Simulation summary

Formula, Symmetry, System, Theory, Result
CdPbSeTe, R3m, -, AM05, volume 28.3 Å³/atom
TiZrHf2O8, P-4m2, 1.5 GPa, r²SCANh, calculated smallest direct gap 3.545 eV